Simulation summary

Σ5 (310)[001] symmetric tilt grain boundary in fcc Cu, 0 K tensile test along the GB normal without lateral cell relaxation, 450 eV cutoff, 40-site bicrystal with a minimum width of 3.6 Å and a boundary every 12 Å by DFT (r2SCAN) -> mean lateral stress (at the highest normal stress, tension positive) 12.2 GPa, shear stress on the boundary plane (at the highest normal stress) 0.0 GPa